Computed values

MgZnBi, Sb substituting for Bi in a sheet, 1 in 8; DFT (PBEsol); average DOS within approximately ±0.4 eV of the Fermi level: 0.231 states/eV per atom
TiTaRuAl5 (space group P4/mmm), neutral Ta-on-Al antisite (next to 8 Al and 4 Ta), 32-atom cell, from the pure elements; MACE-MPA-0 (machine-learned potential); defect formation enthalpy ΔH_f: 0.3 eV
BaPdSbO6 (space group P312, #149), v_O[0], 27-atom cell, from the pure elements; SevenNet-0 (machine-learned potential); defect formation enthalpy ΔH_f: 0.7 eV
Cu2Mo2O7 (space group P-1, #2); r2SCAN meta-GGA; V/N: 12 A^3/atom
HfZr2W3N6 (space group P3, #143); PET-MAD-S 1.6 (machine-learned potential); bulk elastic modulus: 284 GPa
MgLaNiAl (space group Cmc21, #36), (110) facet, 11.9 Å film; HISS+SOC (remark: doubtful: it includes the strain energy of another functional's geometry); surface energy: 1.3 J/m²
MnNi4Ge6 (space group I-42m, #121); DFT (PBEsol); average DOS within approximately ±0.4 eV of the Fermi level: 0.487 states/eV per atom; near-E_F spin polarization: -15.46 %; maximum site-projected spin moment: 3.753 μB
LaAuSTe (space group R-3m, #166), isolated sheet, 2 layers; rVV10; work function: 5.0 eV
Pd2Ge (space group P31m, #157), Mn_Ge (site 1 of 2), 1 in 9; DFT (PBEsol); substitution energy E_sub: 2.1 eV
YTi2Al4 (space group I4/mmm), neutral N interstitial, 28-atom cell, from the pure elements; HSE06 hybrid DFT (remark: doubtful: it includes the strain energy of another functional's geometry); defect formation enthalpy ΔH_f: -1.8 eV
MgHg3S3Se (space group R3m, #160), v_Mg[0], 32-atom cell, from the pure elements; r2SCAN meta-GGA; defect formation enthalpy ΔH_f: 5.5 eV
Pt3B (space group P2221, #17), Ga_B, 1 in 8; vdW-DF2 (remark: doubtful: it includes the strain energy of another functional's geometry); substitution energy E_sub: 0.4 eV